Simulation summary

Within PBEsol, orthorhombic Na$_{9}$SbP$_{2}$ [Immm, no. 71] is found to have a mean distance from Sb to its 8 nearest neighbours of 3.204 Å.